{"compound": "amorphous Al₂O₃ with 7.2 OH per 100 Å² of surface", "system": "pyridine adsorbed, in-plane cell area 1.11 nm², pressure of the gas 10 Pa", "method": "transition-state theory on rev-vdW-DF2//r2SCAN+rVV10", "remark": "not checked against measurements; includes a surface proton's move; one patch of a glass that a learned potential made; the slab has a lower form", "log10(equilibrium coverage) of the molecularly adsorbed species at 250 °C, as a fraction of sites and with reactions neglected": -1.2}
{"compound": "vulcanite cupric telluride", "space_group": "Pmmn", "system": "r²SCAN geometry, a < b < c setting", "method": "HSE06 + Boltzmann transport with a constant mean free path", "remark": "the same calculation in r2SCAN missed its lab check; without dispersion, so weakly bound layers or chains may lie too far apart; the lattice has imaginary phonons at 295 K in one or more functionals; so anisotropic that a polycrystal's value can lie far from the mean; numerically unsure, as it hardly conducts in one direction", "low-field Hall coefficient R_0 for H ∥ a at T = 295 K [×10⁻¹⁰ m³/C]": -0.956, "ordinary low-field Hall coefficient R_H for B ∥ b at 295 K (negative for electrons) [×10⁻¹⁰ m³/C]": -2.10, "ordinary Hall coefficient R_0 in the low-field limit (T = 295 K, H ∥ c, negative for electrons) [×10⁻¹⁰ m³/C]": 1.01, "ordinary ⟨R_H⟩ (295 K, B → 0, orientation average) [×10⁻¹⁰ m³/C]": -0.683}
{"compound": "borophosphosilicate glass with three B and two P to 14 Si (modelled as Si28B6P4O75)", "system": "reaction Si-O + HF → Si-F + H-O of one molecule with one Si-O bond, at one 1.62 Å bond picked as typical, with the attacked Si bonded to 4 O, and the leaving O to 2 Si at an angle of 143° to the bond", "method": "transition-state theory on r2SCAN+rVV10", "remark": "not checked against measurements; the glass is a bond-switching model; may be several orders of magnitude too high; the highest of 2 saddles; no tunnelling or back reaction", "intrinsic rate constant at 25 °C with the molecule in place at the bond (log10 of the value in s⁻¹)": -8.2, "reaction rate per bond at 25 °C in equilibrium with a gas reservoir at 1 bar (log10 of the value in s⁻¹)": -10.6}
{"compound": "the reaction AlCpCl* → Al(Cp)* + Cl* on Al/Ir-terminated IrAl(110)", "method": "harmonic transition-state theory on RPBE//rev-vdW-DF2", "base-10 logarithm of the forward reaction rate constant in s⁻¹ at 200 °C": 6.2, "base-10 logarithm of the forward reaction rate constant in s⁻¹ at 300 °C": 7.7, "base-10 logarithm of the forward reaction rate constant in s⁻¹ at 400 °C": 8.8, "log₁₀(k_−1/s⁻¹), reverse step, per site with θ = 1 for each reacting adsorbate, T = 300 °C": 8.7}
{"compound": "gas-phase reaction SiI(OMe)3 → SiI(OMe)2 + OMe", "method": "ωB97M(2)//PBE0-D3(BJ)", "remark": "not checked against measurements", "bond dissociation enthalpy at 298 K [kJ mol⁻¹]": 500.0}
{"compound": "amorphous oxide with a metal composition of In:Ga:Zn = 1:3:2", "system": "Ga atom (bonded to 4 O at 1.82 to 1.91 Å), quenched structure 3, no defects", "method": "LAK on r2SCAN geometries", "remark": "such values missed their lab check; a learned potential made the glass; the sign means little, as η is near 1", "⁷¹Ga NMR quadrupolar coupling parameter C_Q [MHz]": 19.0}
{"compound": "gaseous TeH(NHMe)", "system": "name: hydrido(methylamido)tellurium", "method": "ωB97M-V without VV10//ωB97X-D3(BJ)", "electric dipole moment [D]": 1.16}
{"compound": "one Ge atom filling a single Ni vacancy 3.8 Å beneath the Si-terminated (111) facet of NiSi₂", "method": "rev-vdW-DF2", "h_Ge above the clean-surface top atomic plane [Å]": -3.64, "distance of Ge from the ideal lattice position [Å]": 0.17, "Ge–Si nearest-neighbour distance [Å]": 2.52, "Bader net atomic charge Q(Ge) [e]": -0.37, "maximal displacement magnitude among host atoms [Å]": 0.41}
{"compound": "pseudomorphic Pd on Rh(100)", "system": "3 monolayers", "method": "r2SCAN+rVV10", "electronic work function (EWF) [eV]": 5.22, "shortest distance between the first layer and substrate Rh atoms [Å]": 2.73, "Bader atomic charge averaged over the first layer [e]": -0.03, "unsigned Hirshfeld spin moment per atom in the outermost layer [Bohr magnetons]": 0.00, "d-band center of the topmost atomic layer (E_F = 0) [eV]": -1.79}
{"compound": "polar Pca2₁ phase of ZrO₂ with 6.25 cat.% Y and compensating vacancies on 1.56% of O sites", "system": "film orientation (111), biaxial strain -2%, one Zr₃₀Y₂O₆₃ SQS, switching path: uniform, via Pbcm, oxygen through the cation planes", "method": "HSE06 on r2SCAN+rVV10 geometries", "remark": "not checked against measurements", "ferroelectric switching barrier [meV per formula unit]": 152.6}
{"compound": "the reaction PH2* → PH* + H* on Mo(110)", "method": "optB88-vdW//rev-vdW-DF2", "remark": "the same calculation in rev-vdW-DF2 missed its lab check", "activation energy from the adsorbed reactant [eV]": 0.02}
{"compound": "wurtzite GaN", "space_group": "P63mc", "system": "Br on N's site", "method": "HSE06 hybrid DFT", "remark": "a further charge may be stable", "highest stable charge state [e]": 2, "lowest stable charge state [e]": 0.00}